With r2SCAN+rVV10, we obtain for skippenite (Bi₂TeSe₂) [#166] a percent expansion of the a axis for 1% volume expansion of 0.16 and a percentage lattice strain Δc/c at 1% volume dilatation of 0.69.

Calculations on the O(1s) photoemission peak of strontium gadolinium oxide SrGd₂O₄ [#62] with HSE06 yield a VBM-referenced binding energy (BE) of 526.01 eV.

Calculations on holes in BiInS2 [C2/m] with HSE06 + spin-orbit coupling yield a largest ratio of power factor to scattering time at 300 K of 1.8 ×10¹⁰ W/(m K² s), a largest ratio of power factor to scattering time at 600 K of 5.2 ×10¹⁰ W/(m K² s) and a largest ratio of power factor to scattering time at 900 K of 8.2 ×10¹⁰ W/(m K² s).

Calculations on the indium zirconium fluoride In₂ZrF₆ [#12] with r2SCAN+rVV10 yield a formation energy relative to the convex hull of 68 meV atom⁻¹, a crystal binding energy relative to isolated atoms of 4.89 eV per atom and a volumetric mass density of 4.41 g/cc.

Calculations on the scandium copper germanide ScCuGe [#189] with r2SCAN yield a Tc using a Morel–Anderson pseudopotential μ* of 0.10 of 0.00 K and a Tc using a Morel–Anderson pseudopotential μ* of 0.16 of 0.00 K.

Calculations on mobile electrons in CaB₁₂H₁₂ [#15] with r2SCAN + spin-orbit coupling yield a Seebeck coefficient S at T = 600 K and doping concentration 1e+18 cm⁻³ of -540 μV K⁻¹, a Seebeck coefficient S at T = 600 K and doping concentration 1e+19 cm⁻³ of -343 μV K⁻¹, a Seebeck coefficient S at T = 600 K and doping concentration 1e+20 cm⁻³ of -161 μV K⁻¹ and a Seebeck coefficient S at T = 600 K and doping concentration 1e+21 cm⁻³ of -53 μV K⁻¹.

Calculations on p-type conduction in MoTeO₆ [#148] with r2SCAN + spin-orbit coupling yield a Seebeck coefficient S at T = 600 K and doping concentration 1e+18 cm⁻³ of 816 μV K⁻¹, a Seebeck coefficient S at T = 600 K and doping concentration 1e+19 cm⁻³ of 617 μV K⁻¹, a Seebeck coefficient S at T = 600 K and doping concentration 1e+20 cm⁻³ of 419 μV K⁻¹ and a Seebeck coefficient S at T = 600 K and doping concentration 1e+21 cm⁻³ of 223 μV K⁻¹.

With r2SCAN+rVV10, we obtain for InAl3Sb4 [P-43m] (at 600 K) a lattice thermal conductivity κL of 8.8 W/m·K, a lattice thermal conductivity without isotope scattering of 8.9 W/m·K, a lattice thermal conductivity κL for 100 nm grains of 4.3 W/m·K, a lattice thermal diffusivity of 6.6 mm²/s, a volumetric heat capacity at constant volume of 1.33 MJ/(m³ K) and an anharmonic phonon line width in % of frequency (heat-capacity-weighted average) of 1.0.

With r2SCAN+U, we obtain for the calcium cobalt oxide Ca₄CoO₆ [#167] a Ca RMS displacement per axis at 298 K of 0.076 Å, a Co RMS displacement per axis at 298 K of 0.056 Å and an O RMS displacement per axis at 298 K of 0.079 Å.

Calculations on AgGaOS [P21/c] with r2SCAN yield a Kurtz–Perry effective second-harmonic generation coefficient dKP of 0.00 pm/V and a d_max for E(2ω) ∥ E(ω) of 0.00 pm/V.

Calculations on 6H-Ba₃ZnSb₂O₉ with r2SCAN yield a static relative permittivity of 20. Experimentally, it has a static permittivity of 13 (ceramic, at 7.7 GHz).

With r2SCAN, we obtain for the copper scandium indium oxide Cu₂ScInO₄ [#164] a √⟨u_c²⟩ of O at 298 K of 0.071 Å and a u_rms of O perpendicular to c at 298 K of 0.082 Å.

Calculations on mobile electrons in ZrOSe [#198] with r2SCAN + spin-orbit coupling yield a Seebeck coefficient S at T = 900 K and doping concentration 1e+18 cm⁻³ of -774 μV K⁻¹, a Seebeck coefficient S at T = 900 K and doping concentration 1e+19 cm⁻³ of -575 μV K⁻¹, a Seebeck coefficient S at T = 900 K and doping concentration 1e+20 cm⁻³ of -377 μV K⁻¹ and a Seebeck coefficient S at T = 900 K and doping concentration 1e+21 cm⁻³ of -184 μV K⁻¹.

Calculations on the Dy-Mg compound DyMg₃ [#225] with r2SCAN yield a phonon cutoff energy of 31 meV.

With HSE06, we obtain for the silver magnesium indium sulfide AgMg₂InS₄ [#8] a high-frequency relative permittivity of 4.72, a real part of the refractive index of 2.17, a birefringence of 0.006, an electronic zero-frequency reflectivity R(0) of 0.137 and an electronic polarizability volume of 24.9 Å³ per formula unit.

Calculations on CuScSeS [#12] with r2SCAN yield a formation energy relative to the convex hull of 1 meV atom⁻¹, a crystal binding energy relative to isolated atoms of 4.74 eV per atom and a volumetric mass density of 4.65 g/cc.

Calculations on GaAlN2 [Pmc21] with r2SCAN yield a dω_max/dP of 4.4 cm-1/GPa, a mode Grüneisen parameter of the highest-frequency phonon of 1.24, a γ_min for phonon modes with ω ≥ 50 cm-1 of -0.28 and a bulk modulus B of 204 GPa.

Calculations on BaPt(BO₃)₂ [#148] (at T = 300 K) with r2SCAN yield a lattice thermal conductivity κL of 7.4 W/m·K, a lattice thermal conductivity without isotope scattering of 7.4 W/m·K, a lattice thermal conductivity κL for 100 nm grains of 4.6 W/m·K, a lattice thermal diffusivity of 3.5 mm²/s, a volumetric heat capacity at constant volume of 2.11 MJ/(m³ K) and an anharmonic phonon line width in % of frequency (heat-capacity-weighted average) of 1.4.

Calculations on ZrRu3C [Pm-3m] with HSE06 + spin-orbit coupling yield an undoped thermopower S at 300 K with relaxation time inversely proportional to the DOS of 2 μV K⁻¹, an undoped thermopower S at 600 K with relaxation time inversely proportional to the DOS of 4 μV K⁻¹ and an undoped thermopower S at 900 K with relaxation time inversely proportional to the DOS of 5 μV K⁻¹.

Calculations on TaBO₄ [#141] with r2SCAN yield a position of the strongest infrared absorption band of 830 cm⁻¹, an intensity of the strongest IR band of 3198 km/mol, a ΣI_IR of 7988 km/mol and a max. polar LO freq. of 1164 cm⁻¹.

Calculations on the manganese zirconium tin oxide Mn₂ZrSnO₆ [#146] with r2SCAN+U yield a phonon cut-off frequency ν_max of 723 cm⁻¹, a maximum longitudinal phonon frequency at the Gamma point of 723 cm⁻¹, a mean phonon frequency of 329 cm⁻¹, a Debye temperature θD from the average phonon frequency of 632 K, a largest phonon DOS gap of 84 cm⁻¹ and a ZPE of 61.3 meV atom⁻¹.

With r2SCAN+U and HSE06, we obtain for the barium neodymium cobalt oxide BaNd₂CoO₅ [#71] (remark: has imaginary modes) a high-frequency relative permittivity of 4.22, a real part of the refractive index of 2.05, a birefringence of 0.029, an electronic zero-frequency reflectivity R(0) of 0.119, an electronic polarizability volume of 16.7 Å³ per formula unit and a max. polar LO freq. of 752 cm⁻¹.

With r2SCAN, we obtain for Ba₃CaSb₂O₉ [#15] a high-frequency relative permittivity of 3.61, an ionic dielectric constant of 15.6, a real part of the refractive index of 1.90, a birefringence of 0.033, an electronic zero-frequency reflectivity R(0) of 0.096 and an electronic polarizability volume of 25.9 Å³ per formula unit.

With r2SCAN, we obtain for Fe5B2 [Cmmm] a phonon cut-off frequency ν_max of 856 cm⁻¹, a mean phonon frequency of 343 cm⁻¹, a Debye temperature θD from the average phonon frequency of 658 K, a largest phonon DOS gap of 139 cm⁻¹, a ZPE of 63.8 meV atom⁻¹ and a heat capacity per unit mass at constant volume and 298 K of 0.456 J g⁻¹ K⁻¹.